DFT results

AgCd2AlSe4(100) slab in I-42m, 9.0 Å film by HSE06 => electron affinity 4.53 eV
Mg4RhPd2Au in R-3m, point defect V_Au^{×}, 32-atom cell by PBEsol => density of states within about 0.4 eV of the Fermi level 0.373 states/eV per atom
K2YScTe4 in P2/m, point defect V_K^{×} (site 2 of 2), 32-atom cell, from the pure elements by HSE06 (remark: doubtful: it includes the strain energy of another functional's geometry) => formation energy 2.79 eV
Ta3NbW8 in P3m1, Mn substituting for Ta (next to 3 Nb and 5 W), 1 in 12 by r2SCAN => lattice constant a 4.523 Å, lattice constant c 11.07 Å, mean distance from the doped site to its 8 nearest neighbours 2.717 Å, change in volume per atom -0.720 %
AcScO3 in R-3c, neutral Ac vacancy, 40-atom cell by r2SCAN => net spin moment of the cell 3 μB, largest spin moment on one atom 0.227 μB
Cu2ZnSiO4 in C2/m, point defect S_O (4-fold site), 1 in 16 by r2SCAN => substitution energy 3.70 eV
Fe2Ir3 in R-3m, (10-11) surface, 4.6 Å film by PBEsol => net magnetic moment 0.98 μB per atom
TiPtO4(100) slab in I4_1md, 9.7 Å film by vdW-DF2 => theoretical band gap 0.00 eV
YScAl2N4 in R3m, (11-20) surface, 4.7 Å film by r2SCAN+SOC => surface energy 2.37 J/m²
Hf3SnO8 in P2, point defect Zr_Hf (site 1 of 3), 1 in 6 by r2SCAN (remark: doubtful) => substitution energy 0.21 eV
Ca3TaN3 in Cmcm, (001) surface, 10.2 Å film by HSE06 => theoretical band gap 1.14 eV
Sc2PBi in R-3m, point defect O_i^{×}, 28-atom cell by PBEsol => density of states within about 0.4 eV of the Fermi level 0.495 states/eV per atom
Ca2AgIn(001) slab in Pmma, 10.5 Å film by PBEsol => work function 3.40 eV
HfZr2Ti2N5(110) slab in I4mm, 4.4 Å film by r2SCAN => density of states within about 0.2 eV of the Fermi level 0.511 states/eV per atom
PbCdOCl2(010) slab in P2_1/c, 12.0 Å film by HSE06 => surface energy 0.14 J/m²
calciotantite (CaTa4O11) by HSE06 => formation energy -3.06 eV per atom